Simulation summary

Within DD-r²SCAN, Si on Hf's site in HfO2 (Pca21) (net spin 1 μB at charge -1 and 0 μB at charge -2) is found to have an E(-/2-) - E_VBM of 5.67 eV and an E_CBM - E(-/2-) of 1.21 eV.
Within DFT-r2SCAN, a carbon substitutional on nitrogen complexed with an interstitial hydrogen atom in beta-Si3N4 (nitrogen site having 3 silicon neighbours, mean distance 1.74 Å, excess of spin-up over spin-down worth 1 μB at charge -1 and 0 μB at charge -2, charge -1 relaxed to a metastable form) (remark: one charge is never the lowest (negative U); the pair isn't bound at some charges; this method missed its lab check) is found to have an E(-/2-) - E_VBM of 2.68 eV and an E_CBM - E(-/2-) of 2.31 eV.
A hafnium substitutional on indium complexed with an interstitial fluorine atom in ZnGaInO4 (P2/m) (cations ordered, In site, first shell of 6 O with mean distance 2.19 Å, m_tot = 0 μB at q = +2 and 1 μB at q = +1) was studied in DD-r²SCAN (remark: the same atoms are lower as another defect), where its E(2+/+) - E_VBM equals 0.59 eV and its E_CBM - E(2+/+) equals 3.49 eV.
A substitutional sulfur atom complexed with a substitutional selenium atom in Si (N↑ − N↓ equivalent to 1 μB at q = +1 and 0 μB at q = 0) was studied in DFT-HSE06 (remark: depends on the cell's size), where its E(+/0) - E_VBM equals 1.02 eV and its E_CBM - E(+/0) equals 0.12 eV.
Within r²SCAN with HSE06 band edges, a manganese substitutional on silicon in HfSiO4 (I4_1/amd) (remark: less sure for a partly filled d or f shell; the host's gap may be too narrow; this method missed its lab check) is found to have an E(-/2-) - E_VBM of 4.76 eV and an E_CBM - E(-/2-) of 2.48 eV.
Within G0W0 from r²SCAN + r²SCAN+rVV10 relaxation energies, a fluorine substitutional on selenium in ZnMgSe2 (P-4m2) (chemically ordered alloy) (remark: the host's gap may be too narrow; not converged with the cell's size; not checked against measurements) is found to have an E(+/-) - E_VBM of 2.83 eV.
Within DD-RSH-CAM, a rhodium substitutional on germanium in Ge4Se3S (P-1) (at the 2i position of the ordered alloy, a site surrounded by 1 S and 2 Se atoms at 2.53 Å on average) (remark: less sure for a partly filled d or f shell; a lower state may be missing) is found to have an E(+/0) - E_VBM of 0.26 eV, an E_CBM - E(+/0) of 1.16 eV, an E(0/-) - E_VBM of 0.78 eV and an E_CBM - E(0/-) of 0.63 eV.
A tantalum substitutional on aluminum in Al4Sb3As (P-43m) (chemically ordered alloy) was studied in DD-RSH-CAM (remark: spin-orbit coupling matters here, and is left out; less sure for a partly filled d or f shell), where its E(+/0) - E_VBM equals 0.44 eV and its E_CBM - E(+/0) equals 1.03 eV.